DFT results

the gas-phase dissociative electron attachment e⁻ + RhClBr → RhCl⁻ + Br
functional: CCSD(T)//ωB97X-D3(BJ)
remark: not checked against measurements
E$_{th}$ (thermochemical, 0 K): 1.06 eV

bare tungsten(110), reaction iPrOH → C3H7O* + H* (by C-H scission; iPrOH = isopropanol), surface cell area 1.13 nm²
functional: RPBE//r2SCAN+rVV10
remark: not checked against measurements
reaction energy from the separated reactants to the adsorbed products: -0.31 eV

gas-phase ion-pair production with cation rearrangement (e⁻ + TiH$_3$(SH) → TiH$_3$⁺ + SH⁻ + e⁻)
functional: PBE0-D3(BJ)//ωB97X-D3(BJ)
remark: not checked against measurements
E$_{th}$ (thermochemical, 0 K): 8.05 eV

gas-phase dissociative ionization e⁻ + HfCp(OMe)2 → Hf(OMe)2⁺ + Cp + 2 e⁻
functional: PBE0-D3(BJ)//ωB97X-D3(BJ)
remark: not checked against measurements
E$_{th}$ (thermochemical, 0 K): 10.26 eV

gaseous Zn(dmp), name: (3-dimethylaminopropyl)zinc
functional: ωB97M-V//ωB97X-D3(BJ)
remark: not checked against measurements
EA (adiabatic, to the rearranged anion): 0.54 eV

As_2O≡Ga• centre near the interface of Al$_2$O$_3$ on cation-terminated In$_{0.5}$Ga$_{0.5}$As(001), 0.5 Å into the In0.5Ga0.5As from interface 2, the lower cation-terminated (001) face of In0.5Ga0.5As against Al2O3, total charge 0, reaction: Ga-H + H2O → Ga-OH + H2
functional: DFT-r2SCAN
remark: one path at one site in one model; an end point may not be fully relaxed; the path dips below its end; the products have a lower arrangement; not checked against measurements
reaction energy (negative = exothermic): 0.34 eV

Ir(111) under a methylated silica monolayer that faces it with 4 metal-bound oxygens per Si8O12 cell, a model of a low-k dielectric
functional: RPA
remark: not checked against measurements; an idealized interface; sensitive to the k-points
energy gained as the hydroxylated monolayer bonds to the metal and releases H2 (positive if favorable): -0.346 J/m²

gaseous SnHCl2⁻, singlet, anion of: dichlorohydridotin
functional: ωB97X-D3(BJ)
mode 1 harmonic frequency (6 modes sorted low to high): 102 cm^-1
mode 2 harmonic frequency (6 modes sorted low to high): 272 cm^-1
mode 3 harmonic frequency (6 modes sorted low to high): 291 cm^-1
mode 4 harmonic frequency (6 modes sorted low to high): 568 cm^-1
mode 5 harmonic frequency (6 modes sorted low to high): 572 cm^-1
mode 6 harmonic frequency (6 modes sorted low to high): 1645 cm^-1

amorphous In-Ga-Zn-O (In:Ga:Zn = 4:2:3), O atom (neighbours Zn at 1.97 Å (which has 4 O), Zn at 1.98 Å (4 O), In at 2.14 Å (5 O), In at 2.22 Å (5 O); 2.64 Å from the defect) at interstitial H (charge 0; as H on metal; nearest metals Zn at 1.7 Å, In at 2.4 Å, Zn at 3.0 Å, In at 3.2 Å and Zn at 3.2 Å)
functional: LAK on r2SCAN geometries
remark: a learned potential made the glass; the structure isn't a minimum in HSE06; this form is never the stable one in HSE06
s contribution to the local spin moment in the PAW sphere: 0.003 electrons
on-site p spin magnetisation within the PAW radius: 0.065 electrons

the gas-phase dissociative electron attachment e⁻ + Sn(SiH3) → Sn⁻ + SiH3
functional: r2SCAN-D4//ωB97X-D3(BJ)
remark: not checked against measurements
E$_{th}$ (thermochemical, 0 K): 0.73 eV

In-Zn-O in the amorphous phase (In:Zn at. ratio 1:1), O atom (of a hydroxyl; neighbours In at 2.27 Å (which has 6 O), In at 2.31 Å (5 O), In at 2.41 Å (5 O); H at 0.979 Å; 0.98 Å from the defect) at interstitial H (charge -1; as a hydroxyl; nearest metals In at 2.6 Å, In at 2.7 Å, In at 2.7 Å, Zn at 2.9 Å and Zn at 3.1 Å)
functional: DFT-r2SCAN
remark: not checked against measurements; a learned potential made the glass; metals trap two of the electrons, and in HSE06 such forms are almost never as stable as charge +1; includes a lasting rearrangement of the glass; without the cell's charged background, about 0.2 eV higher per unit of positive charge; with the core hole its sign may differ
initial-state ΔBE(O 1s) vs. the O mean in the defect-free film: 0.97 eV
initial-state ΔBE(O 1s) vs. the same atom without the defect: 1.32 eV

substitutional P on the Al site of the Σ9(221)[1$\bar{1}$0] symmetric tilt grain boundary in CsCl-type NiAl, 1.35 solutes per nm² of boundary
functional: DFT-r2SCAN
remark: not checked against measurements; a lower structure may exist
ΔE$_{seg}$, most stable site, referenced to the like site in bulk NiAl (negative for binding): -1.03 eV

amorphous HfO2 with 6.7 OH per nm², reaction O-H* + HfCp2Cl2 → O-Hf(C5H5)2Cl* + HCl (HfCp2Cl2 = dichlorobis(cyclopentadienyl)hafnium) at a full inhibitor layer of acetylacetone (enol) (bound by Hacac + OH* → C5H7O2* + H2O; 3.3 per nm²), less one molecule per cell,, 1.19 nm² cell
functional: HSE06-D3(BJ)//r2SCAN+rVV10
remark: not checked against measurements; a higher saddle may lie on the way; from a constrained structure, not a true saddle; one patch of a glass that a learned potential made; the true top may be higher
E$_{TS}$ relative to the separated reactants: 2.48 eV
reaction barrier from the adsorbed state: 3.25 eV
transition-state energy difference between the inhibited and uninhibited surfaces (inhibited − uninhibited, each at its best site): 3.29 eV

gas-phase dissociative ionization e⁻ + Ag(CNMe) → Ag + CNMe⁺ + 2 e⁻, CNMe: methyl isocyanide
functional: ωB97M-V//ωB97X-D3(BJ)
remark: not checked against measurements
E$_{th}$ (thermochemical, 0 K): 11.68 eV

gaseous ZrMe
functional: PBE0-D3(BJ)
remark: a ground state's spin is unsure
energy of the quartet relative to the doublet: -12.9 kJ/mol

gaseous Pt(MeCp)Me⁺, cation of: methyl(methylcyclopentadienyl)platinum
functional: ωB97M-V//ωB97X-D3(BJ)
lowest-energy spin multiplicity: 2